formula  space group  system  theory  CBM effective mass [m_e]
ordered Ge0.25Si0.75O2  P-4, No. 81  -  GLLB-SC  0.68
LuF3 (lutetium fluoride)  P-3c1, No. 165  +3.6% uniaxial strain along [0001]  PBE+D3  0.48